When zinc-blende CdSe (space group F-43m) is calculated with r2SCAN+rVV10, the theoretical smallest direct gap is 1.002 eV. Experimentally, it has a band gap of 1.67 eV (zincblende).